| formula | space group | case | theory | average volume per atom [Å3/atom] |
|---|---|---|---|---|
| trigonal WTaSe3Te | P3m1, no. 156 | - | optB86b-vdW | 23 |
| hexagonal Mg3CoZn9Si5 | P-62m, no. 189 | - | PBE | 16 |
| trigonal TiNbCSn | P3m1, no. 156 | under an applied pressure of 0.5 GPa | PBE | 18 |
| trigonal ordered Al0.5Ga0.5N | P3m1, no. 156 | - | vdW-DF2 | 12 |